DFT results

[HSE06 ΔSCF on r2SCAN geometries] amorphous InGaZnO4 of low density (4.75 g/cm³), Ga atom (neighbours O at 1.81, 1.81 and 1.85 Å; H at 1.65 Å; nearest metal In at 2.95 Å; 1.65 Å from the defect) at an O vacancy holding one H (charge -1; as H on metal; the missing O was bonded to 2 In and 1 Ga; nearest metals Ga at 1.9 Å, In at 2.0 Å, In at 3.1 Å, Zn at 3.1 Å and In at 3.8 Å) (remark: not checked against measurements; a learned potential made the glass; it may ionize in a larger cell; metals trap two of the electrons, and in HSE06 such forms are almost never as stable as charge +1; without the cell's charged background, about 0.2 eV higher per unit of positive charge): Ga 2p core-level shift (CLS) from the mean Ga binding energy in the pristine film = 0.20 eV